Crystal	Space group	System	Theory	Remark	Result
Nb4CuSi	P4/mcc	(201) surface	r2SCAN meta-GGA	-	work function 3.90 eV
spinel CdY2Se4	-	-	HSE06 with spin-orbit coupling where it matters, averaged at 300 K, over all directions	-	mean hole mass in HSE06 0.77 mₑ
Chevrel phase InMo6Se8	R-3	(10-11) surface	r2SCAN meta-GGA	-	work function 4.88 eV
AlCdAgTe3	I-42d	-	r2SCAN+rVV10	-	volume 31.6 Å³/atom
Si2CN4	Aea2	-	r2SCAN meta-GGA	-	electronic permittivity by r2SCAN 3.35
Nb3TaIn4Bi8O28	P2/m	-	HSE06 hybrid DFT	-	net magnetic moment 0.00 μB/atom
Rh5B2	C2/c	-	r2SCAN meta-GGA	-	shear modulus 67 GPa; Young's modulus 186 GPa
gold(III) phosphate (AuPO4)	C2/c	-	r2SCAN meta-GGA	-	volume 14.1 Å³/atom
Sc3PbO	Pm-3m	-	r2SCAN+rVV10	-	net magnetic moment 0.00 μB/atom
BaAg2SnS4	I222	(001) surface	r2SCAN meta-GGA	-	surface energy 0.32 J/m2
Ba7ZnSn12O32	Cm	-	r2SCANh	-	computed band gap with spin-orbit coupling 3.34 eV; density 5.89 g/cm³; energy above competing phases 66 meV/atom
Ga2Ag2Se3S	C2	-	QSGW with the vertex	-	band gap by QSGW with the vertex 1.95 eV; least direct gap by QSGW with the vertex 1.95 eV
GaZn2Zr	P4/mmm	(001) surface plane	r2SCAN meta-GGA	-	adsorption energy of whole H2O in r2SCAN -0.90 eV
PbAgSbTe3	P3m1	-	r2SCANh	-	formation energy -0.22 eV/atom
Tl2Te3O7	P-1	-	r2SCAN meta-GGA	-	volume 18.5 Å³/atom
PdSr15Ge16O48	I4/mmm	NSP calculation	r2SCANh	-	volume 10.9 Å³/atom
Ca2BiMnO6	Cmc21	-	r2SCAN meta-GGA	-	shear modulus 33 GPa; Young's modulus 85 GPa
Cd2Si2As3P	C2	-	the study of doping limits (r2SCAN+rVV10, against HSE06's band edges)	-	n-type doping limit below the conduction-band bottom 0.19 eV; p-type doping limit above the valence-band top -0.26 eV
Pt4Fe3	I4/mmm	-	r2SCAN meta-GGA	-	formation energy -0.25 eV/atom
CoFe15P64	C2	-	r2SCAN meta-GGA	the magnetic order is undecided	net magnetic moment 0.00 μB/atom
Al3Co4Ge	R-3m	-	r2SCAN meta-GGA	-	density 7.04 g/cm³; energy above competing phases 20 meV/atom; cohesive energy 4.60 eV/atom; states at Fermi level 0.23 per eV per atom
Nd3NaGeS7	P63	(20-21) surface plane	r2SCAN meta-GGA	-	surface energy 0.64 J/m2
Mg7Zn4SnO12	P3m1	-	DD-RSH-CAM with spin-orbit coupling	-	computed band gap 2.49 eV
CoY20Si11	Amm2	-	r2SCAN meta-GGA	-	computed band gap 0.00 eV
rock-salt holmium monotelluride	-	(100) surface plane	r2SCAN meta-GGA	-	work function 3.23 eV
V4Ni2O9	Cc	neutral vacancy on the Ni sublattice (v_Ni)	r2SCAN+U	-	change of the net moment by a vacancy 0.00 μB
SnHfCu2	P63/mmc	-	r2SCAN meta-GGA	-	formation energy -0.22 eV/atom
Sc2(CN2)3	R-3c	interstitial Fe	r2SCAN meta-GGA	-	binding energy of one added Fe atom -3.14 eV; volume that one added Fe atom takes up -16.7 Å³; change of the cell's net moment with one Fe atom added 2 μB
OsW2Ti8	C2/m	-	r2SCAN meta-GGA	the magnetic order is undecided	net magnetic moment 0.00 μB/atom
Si4Te3Se	P2/c	-	r2SCAN+rVV10	-	net magnetic moment 0.00 μB/atom
MgNbOF5·4H2O	P21	-	r2SCAN+U+rVV10	-	net magnetic moment 0.00 μB/atom
ZnCu2SiTeS3	Cm	-	r2SCAN+rVV10	-	density 4.71 g/cm³; energy above competing phases 48 meV/atom; cohesive energy 3.83 eV/atom